Computed values

crystal, space group, functional, remark, largest spin moment on one atom [μB]
CoMgTi4O8, No. 216, HSE03, doubtful, 2.529